First-principles data

We ran HSE06 (our DFT code, unrelaxed) on a-Ti0.50Si0.50/Si (wide contact sample 3, dopant: Ga_Si, plane 5, site 3, NN: 4 Si) and found that its impurity segregation energy from the bulk is -0.95 eV and its electron barrier height shift is 0.452 eV.

We ran HSE06 (CP2K, on a learned potential's structure) on O diffusion through the O-Si⁴⁺-O unit at site 50 in a-SiO2 model B (∠Si-O-Si = 129° and 134°) and found that its migration barrier is 1.38 eV.

We ran HSE06 (VASP, on a learned potential's structure, mesh: 2, spin orbit: False) on Si migration along the Si⁰–Ge–O path, with Ge substituting for Si³⁺, at the Si(001)/SiO2 interface (model A, entry 1, Si–Si distance 2.39 Å, Si–O–Si angle 118°) and found that its migration barrier is 0.96 eV.

When oxygen on +2%-strained Ru_ML/Ir/Rh(111) is calculated with PET-MAD (a learned potential), the adsorption energy ΔE_O at θ = 1/4 ML is -3.81 eV, the O adsorption energy (θ = 1/4 → 1/2 ML) is -3.43 eV, the energy of adsorption of additional oxygen from 1/2 up to 1 monolayer coverage is -2.48 eV and the perpendicular O vibrational frequency at 1/4 ML is 512 cm^-1.